DFT results

Cu1 Se7 Sn1 Tb3 (space group #173), Mössbauer signal from 119Sn nuclei; r2SCAN; chemical isomer shift of tin relative to SnO₂ or CaSnO₃ 1.65 mm/s; nuclear quadrupole splitting of Sn 0.17 mm/s; EFG Vzz (Sn) -2.01 ×10²¹ V/m²; asymmetry parameter of the electric field gradient at Sn 0.00